DFT results

4H-SiC in P63mc, F on C's site next to Ga on Si's site, 4H polytype, charge +1, spin 1/2, on the hexagonal site of Si and the quasi-cubic site of C, about C1 symmetry, nucleus: C with 4 Si at 1.88 to 1.89 Å, 4.59 Å from the atom with the most spin | hybrid DFT (HSE06) (remark: this charge is never the stable one) | smallest-magnitude principal value of the ¹³C hyperfine tensor 14.6 MHz | principal ¹³C hyperfine coupling constant of intermediate magnitude 14.6 MHz | A(¹³C) principal value (largest in magnitude) 18.5 MHz | core spin-polarisation contribution to the ¹³C Fermi contact term -1.03 MHz